Calculated properties

Compound & Symmetry & Case & Method & Remark & Result \\
\hline
cubic AuCa2As & #225 & +3% isotropic strain within the (110) plane & r2SCAN & - & lowest zone-centre optic mode frequency (negative when imaginary) 50.23 cm^-1 \\
tetragonal SnZr2Ba3O9 & #123 & - & rigid-ion Morse (force field) & - & lowest zone-centre optic mode frequency (negative when imaginary) 79.85 cm^-1 \\
LaTaO4 & P-4m2 & - & SevenNet-0 (machine-learned potential) & - & lowest zone-centre optic mode frequency (negative when imaginary) -156.8 cm^-1 \\
monoclinic TaOBr3 & #12 & - & r²SCAN+D3(BJ) & - & lowest zone-centre optic mode frequency (negative when imaginary) 29.17 cm^-1 \\
fluorite-type Al2Pt & #225 & - & r2SCAN & - & lowest zone-centre optic mode frequency (negative when imaginary) 239.5 cm^-1 \\
tetragonal ordered Cd0.5Hg0.5Se & #115 & -4.5% isotropic strain within the (001) plane & PBEsol & - & lowest zone-centre optic mode frequency (negative when imaginary) 20.42 cm^-1 \\
α-quartz SiO2 & P3221 & +1% biaxial strain in the (0001) plane & PET-OMAD-S (machine-learned potential) & - & lowest zone-centre optic mode frequency (negative when imaginary) 118.6 cm^-1 \\
Al2PAs & P3m1 & +1.5% uniaxial strain along [11-20] & LDA & - & lowest zone-centre optic mode frequency (negative when imaginary) 48.77 cm^-1; direction-averaged optical dielectric constant 8.890; long-wavelength index of refraction (isotropic average) 2.982 \\
ε-FeSi & P213 & +1.6% biaxial strain in the (001) plane, other dimensions held & SevenNet-l3i5 (machine-learned potential) & - & lowest zone-centre optic mode frequency (negative when imaginary) 139.1 cm^-1 \\
antifluorite K2Se & #225 & - & LDA & - & lowest zone-centre optic mode frequency (negative when imaginary) 127.5 cm^-1; direction-averaged optical dielectric constant 3.432 \\
Cd2SeTe & R3m & -2% biaxial strain in the (0001) plane & PET-OMAD-S (machine-learned potential) & - & lowest zone-centre optic mode frequency (negative when imaginary) 26.63 cm^-1 \\
orthorhombic ordered NbAs0.5P0.5 & #44 & uniaxial [100] strain of -0.5% & MACE-MPA-0 (machine-learned potential) & - & lowest zone-centre optic mode frequency (negative when imaginary) 127.0 cm^-1 \\
cubic WS3 & #221 & +1.2% isotropic strain within the (111) plane & r2SCAN & doubtful & lowest zone-centre optic mode frequency (negative when imaginary) -76.91 cm^-1 \\
hexagonal PbCaH4 & #187 & - & PET-OMat-S (machine-learned potential) & - & lowest zone-centre optic mode frequency (negative when imaginary) -155.7 cm^-1 \\
orthorhombic TiSiO4 & #65 & -2.25% equibiaxial strain in (010), other strain components zero & PET-OMat-S (machine-learned potential) & - & lowest zone-centre optic mode frequency (negative when imaginary) 126.3 cm^-1 \\
WZ InP & - & uniaxially strained by +4.5% along [0001], zero transverse strain & PBEsol & - & lowest zone-centre optic mode frequency (negative when imaginary) 55.76 cm^-1 \\